DFT results

Task: estimate the r²SCAN result for Ru3NiPt2Al6(010) (Cmmm, #65) (12.8 Å film).
Answer: γ_surf 1.9 J/m^2